According to r2SCAN meta-GGA, NdRhGe (Pnma) has a Nd 5d partial density of states at the Fermi level per eV per Nd atom of 0.66, a Rh 4d partial density of states at the Fermi level per eV per Rh atom of 0.54, a Ge 4s partial density of states at the Fermi level per eV per Ge atom of 0.032 and a Ge 4p partial density of states at the Fermi level per eV per Ge atom of 0.39.

At the r2SCAN meta-GGA level, Zr5Fe4Ag (P4/mmm) shows a Zr 4d partial density of states at the Fermi level per eV per Zr atom of 0.48, a Fe 3d partial density of states at the Fermi level per eV per Fe atom of 0.45 and an Ag 4d partial density of states at the Fermi level per eV per Ag atom of 0.053.

At the r2SCAN meta-GGA level, VW2Mn5B2 (P4/mbm) shows a V 3d partial density of states at the Fermi level per eV per V atom of 0.25, a W 5d partial density of states at the Fermi level per eV per W atom of 0.31, a Mn 3d partial density of states at the Fermi level per eV per Mn atom of 0.73 and a B 2p partial density of states at the Fermi level per eV per B atom of 0.026.

According to r2SCAN meta-GGA, Y2ZrRu (Imm2) has an Y 4d partial density of states at the Fermi level per eV per Y atom of 0.80, a Zr 4d partial density of states at the Fermi level per eV per Zr atom of 0.93 and a Ru 4d partial density of states at the Fermi level per eV per Ru atom of 0.31.